First-principles data

* indium phosphide, silicon atom occupying an indium lattice site adjacent to a cadmium atom occupying an indium lattice site (Si_{In}–Cd_{In}), charge 0, Cs symmetry, local vibrational mode: the 5th highest of 8 found about its light atoms, mostly of atoms other than the defect's Si, in a phonon gap: r²SCAN (remark: further local modes may be missing) squared amplitude of the normalized mass-weighted eigenvector on a P atom 2.28 Å from the defect Si 0.53, squared amplitude of the normalized mass-weighted eigenvector on a P atom 2.31 Å from the defect Si 0.14, kinetic energy fraction of the mode localized on the larger contributor of the 2 P neighbors at 2.32 Å from the defect Si 0.09, squared amplitude of the normalised mass-weighted eigenvector on a P atom 2.32 Å from the defect Si, smaller of 2 such values 0.09, fraction of the mode's kinetic energy on a nearby Cd atom 0.02
* gallium nitride, manganese atom occupying a gallium lattice site adjacent to a boron atom occupying a gallium lattice site (Mn_{Ga}–B_{Ga}), charge +1, C1 symmetry, local vibrational mode: the 6th highest of 10, mostly of atoms other than the defect's B, in a phonon gap: r²SCAN mode kinetic energy fraction on the top contributor of 3 nearby N atoms 0.20, mode kinetic energy fraction on the 2nd-largest contributor of 3 nearby N atoms 0.12, KE(N)/KE(mode) for N at 1.65 Å from defect B (higher ratio of 2 such atoms) 0.12, modal KE fraction (nearby N, 3rd highest value of 3) 0.11, kinetic energy distribution (KED) fraction for the more weakly contributing of 2 N atoms located 1.65 Å from the defect B 0.07, KE(N)/KE(mode) for N at 1.67 Å from defect B (higher ratio of 2 such atoms) 0.07
* 4H-silicon carbide, fluorine interstitial adjacent to a magnesium atom occupying a silicon lattice site (Fᵢ–Mg_{Si}), 4H polytype, charge 0, Cs symmetry, local vibrational mode: the 4th highest of 6, mostly of atoms other than the defect's F and Mg, in a phonon gap: r²SCAN squared amplitude of the normalized mass-weighted eigenvector on a C atom 2.17 Å from the defect Mg 0.02
* ZnTe (space group F-43m), Cl on Te's site next to P on Te's site, charge 0, Cs symmetry, local vibrational mode: the 6th highest of 9, mostly of atoms other than the defect's P and Cl, in a phonon gap: r²SCAN kinetic energy fraction of the mode localized on the larger contributor of the 2 Zn neighbors at 2.33 Å from the defect P 0.09, fraction of the mode's kinetic energy on a nearby Te atom 0.09, squared amplitude of the normalized mass-weighted eigenvector on a Zn atom 2.28 Å from the defect P 0.07, squared amplitude of the normalized mass-weighted eigenvector on a Zn atom 2.34 Å from the defect P 0.06, squared amplitude of the normalised mass-weighted eigenvector on a Zn atom 2.33 Å from the defect P, smaller of 2 such values 0.05, KE(defect P)/KE(mode) 0.03
* molybdenite (molybdenum disulfide) (space group P6₃/mmc, #194), oxygen atom occupying a sulfur lattice site adjacent to a fluorine atom occupying a sulfur lattice site (O_{S}–F_{S}), 2H polytype, at the measured lattice, charge 0, Cs symmetry, local vibrational mode: the 3rd highest of 4: r²SCAN KE(defect O)/KE(mode) 0.89, squared amplitude of the normalized mass-weighted eigenvector on a Mo atom 2.02 Å from the defect O 0.05, angle between the c axis and the displacement of the defect O atom 88 deg
* corundum (alumina), carbon atom occupying an aluminum lattice site adjacent to a carbon atom occupying an aluminum lattice site (C_{Al}–C_{Al}), charge +4, Ci symmetry, local vibrational mode: the 4th highest of 6, shared by the defect's C and C: r²SCAN mode kinetic energy fraction on one of the two defect C atoms 0.39, mode kinetic energy fraction on the second of the defect's two C atoms 0.36, kinetic energy distribution (KED) fraction for the most strongly contributing of 4 O atoms located 1.32 Å from the defect C 0.06, fraction of the mode's kinetic energy on an O atom 1.32 Å from the defect's C (2nd largest fraction among 4 such atoms) 0.06, mode kinetic energy fraction on O at 1.32 Å from the defect C atom (3rd highest value among 4 such neighbors) 0.05, fraction of the mode's kinetic energy on one O atom 1.32 Å from the defect C (4th largest among 4 such O atoms) 0.04
* gallium arsenide, oxygen atom occupying an arsenic lattice site adjacent to a gallium-on-arsenic antisite (O_{As}–Ga_{As}), charge -1, Cs symmetry, local vibrational mode: the 2nd highest of 2 found about its light atoms: r²SCAN KE(defect O)/KE(mode) 0.92, kinetic energy fraction of the mode localized on the larger contributor of the 2 Ga neighbors at 2.03 Å from the defect O 0.02, squared amplitude of the normalised mass-weighted eigenvector on a Ga atom 2.03 Å from the defect O, smaller of 2 such values 0.02, displacement angle θ relative to ⟨110⟩ (defect O) 0 deg
* gallium phosphide, oxygen atom occupying a phosphorus lattice site adjacent to a nitrogen atom occupying a phosphorus lattice site (O_{P}–N_{P}), charge +1, Cs symmetry, local vibrational mode: the 3rd highest of 6, shared by the defect's N and O: r²SCAN KE(defect N)/KE(mode) 0.67, KE(defect O)/KE(mode) 0.18, displacement angle θ relative to ⟨111⟩ (defect N) 0 deg
* cuprite cuprous oxide, hydrogen interstitial adjacent to a vacancy on the oxygen sublattice (Hᵢ–V_{O}), charge -1, C2v symmetry, local vibrational mode: the 2nd highest of 2: r²SCAN KE(defect H)/KE(mode) 0.98, displacement angle θ relative to ⟨110⟩ (defect H) 1 deg
* tungstenite (tungsten disulfide) (space group P6₃/mmc, #194), carbon atom occupying a sulfur lattice site adjacent to a carbon atom occupying a sulfur lattice site (C_{S}–C_{S}), 2H polytype, at the measured lattice, charge 0, D3h symmetry, local vibrational mode: the 5th highest of 5, mostly of atoms other than the defect's C and C, in a phonon gap: r²SCAN kinetic energy fraction of the mode localised on the largest contributor of the 3 W neighbours at 2.03 Å from the defect C 0.27, fraction of the mode's kinetic energy on a W atom 2.03 Å from the defect's C atom (2nd largest fraction among 3 such atoms) 0.27, fraction of the mode's kinetic energy on a W atom 2.03 Å from the defect's C atom (3rd largest fraction among 3 such atoms) 0.26
* diamond-cubic Ge (space group Fd-3m), Bi on Ge's site next to Si on Ge's site, at the measured lattice, charge +1, C3v symmetry, local vibrational mode: the 2nd highest of 2, mainly a stretch of Bi-Si: r²SCAN KE(defect Si)/KE(mode) 0.85, squared amplitude of the normalized mass-weighted eigenvector on a Bi atom 2.64 Å from the defect Si 0.04, kinetic energy fraction of the mode localised on the largest contributor of the 3 Ge neighbours at 2.39 Å from the defect Si 0.03, fraction of the mode's kinetic energy on a Ge atom 2.39 Å from the defect's Si atom (2nd largest fraction among 3 such atoms) 0.03, fraction of the mode's kinetic energy on a Ge atom 2.39 Å from the defect's Si atom (3rd largest fraction among 3 such atoms) 0.03, displacement angle θ relative to ⟨111⟩ (defect Si) 0 deg
* zinc-blende CdTe (space group F-43m), P on Te's site next to interstitial H, charge 0, C3v symmetry, local vibrational mode: the 2nd highest of 4, a bend or wag of H across its bond to P, 2-fold degenerate: r²SCAN (remark: the structure may be metastable in r2SCAN) KE(defect H)/KE(mode) 0.92, KE(defect P)/KE(mode) 0.07
* cubic yttrium oxide (space group Ia3̄, #206), hydrogen interstitial adjacent to a nitrogen atom occupying an oxygen lattice site (Hᵢ–N_{O}), charge 0, C1 symmetry, local vibrational mode: the highest of 3, mainly a stretch of N-H: r²SCAN KE(defect H)/KE(mode) 0.94, KE(defect N)/KE(mode) 0.07, displacement angle θ relative to ⟨111⟩ (defect H) 6 deg
* aluminum nitride, zirconium atom occupying an aluminum lattice site adjacent to a boron atom occupying an aluminum lattice site (Zr_{Al}–B_{Al}), charge -1, Cs symmetry, local vibrational mode: the highest of 2, mainly a stretch of N-B: r²SCAN KE(defect B)/KE(mode) 0.62, modal KE fraction (N neighbour, 1.44 Å from defect B) 0.34, angle between the c axis and the displacement of the defect B atom 9 deg
* rhombohedral lanthanum aluminate (space group R3̄c, #167), nitrogen atom occupying an oxygen lattice site (N_{O}), charge +3, C1 symmetry, local vibrational mode: the 2nd highest of 3 found about its light atoms: r²SCAN fraction of the mode's kinetic energy on a nearby O atom 0.50, modal KE fraction (Al neighbour, 1.83 Å from defect N) 0.19, KE(defect N)/KE(mode) 0.11, modal KE fraction (O neighbour, 1.46 Å from defect N) 0.08, modal KE fraction (O neighbour, 1.50 Å from defect N) 0.03
* HZO (space group Pc, #7), nitrogen atom occupying an oxygen lattice site adjacent to a carbon atom occupying an oxygen lattice site (N_{O}–C_{O}), polar orthorhombic phase, Hf and Zr in alternate (001) planes, charge +3, at a 4-fold site of O and a 3-fold site of O, C1 symmetry, local vibrational mode: the 3rd highest of 3: r²SCAN (remark: the structure may be metastable in r2SCAN; may lie within the host's longitudinal optical band) modal KE fraction (O neighbour, 1.37 Å from defect C) 0.45, KE(defect N)/KE(mode) 0.38, KE(defect C)/KE(mode) 0.07
* rutile SnO2 (space group P42/mnm), N on O's site next to Sb on Sn's site, charge 0, Cs symmetry, local vibrational mode: the only one: r²SCAN KE(defect N)/KE(mode) 0.85, fraction of the mode's kinetic energy on a nearby O atom 0.07, angle between the c axis and the displacement of the defect N atom 79 deg
* zinc-blende SiGe (space group F-43m), P on Ge's site next to interstitial F, an ordered alloy, charge 0, C3v symmetry, local vibrational mode: the 2nd highest of 5, 2-fold degenerate: r²SCAN modal KE fraction (nearby Ge, lower value of 2) 0.03
* zinc oxide, lithium atom occupying a zinc lattice site adjacent to an aluminum atom occupying a zinc lattice site (Li_{Zn}–Al_{Zn}), charge 0, Cs symmetry, local vibrational mode: the 8th highest of 10, in a phonon gap: r²SCAN kinetic energy distribution (KED) fraction for the more weakly contributing of 2 O atoms located 1.80 Å from the defect Al 0.03, fraction of the mode's kinetic energy on a nearby Zn atom 0.03, modal KE fraction (O neighbour, 1.96 Å from defect Li) 0.02
* 2H-tungsten diselenide, phosphorus atom occupying a selenium lattice site adjacent to an oxygen atom occupying a selenium lattice site (P_{Se}–O_{Se}), 2H polytype, at the measured lattice, charge 0, C1 symmetry, local vibrational mode: the 7th highest of 7, mostly of atoms other than the defect's O and P, in a phonon gap: r²SCAN kinetic energy fraction of the mode localized on the larger contributor of the 2 W neighbors at 2.06 Å from the defect O 0.23, squared amplitude of the normalized mass-weighted eigenvector on a W atom 2.07 Å from the defect O 0.19, squared amplitude of the normalised mass-weighted eigenvector on a W atom 2.06 Å from the defect O, smaller of 2 such values 0.19, fraction of the mode's kinetic energy on a nearby Se atom 0.06
* aluminum arsenide, tellurium atom occupying an arsenic lattice site adjacent to a carbon atom occupying an arsenic lattice site (Te_{As}–C_{As}), charge 0, Cs symmetry, local vibrational mode: the 9th highest of 13 found about its light atoms, mostly of atoms other than the defect's C, in a phonon gap: r²SCAN (remark: further local modes may be missing) kinetic energy distribution (KED) fraction for the most strongly contributing of 3 Al atoms located 2.03 Å from the defect C 0.26, fraction of the mode's kinetic energy on an Al atom 2.03 Å from the defect's C (2nd largest fraction among 3 such atoms) 0.23, mode kinetic energy fraction on Al at 2.03 Å from the defect C atom (3rd highest value among 3 such neighbors) 0.10, modal KE fraction (Al neighbour, 2.00 Å from defect C) 0.09, fraction of the mode's kinetic energy on a nearby Al atom 0.03
* hafnon (hafnium silicate), silicon-on-hafnium antisite adjacent to a nitrogen atom occupying an oxygen lattice site (Si_{Hf}–N_{O}), charge 0, Cs symmetry, local vibrational mode: the highest of 3, mainly a stretch of Si-N, in a phonon gap: r²SCAN (remark: may depend on the cell's size and k-points) KE(defect N)/KE(mode) 0.46, squared amplitude of the normalized mass-weighted eigenvector on a Si atom 1.77 Å from the defect N 0.16, modal KE fraction (O neighbour, 2.01 Å from defect Si) 0.07, fraction of the mode's kinetic energy on a nearby Si atom 0.05, fractional contribution to the mode kinetic energy from one Si neighbor 2.62 Å from the defect's Si 0.04, modal KE fraction (O neighbour, 1.89 Å from defect Si) 0.03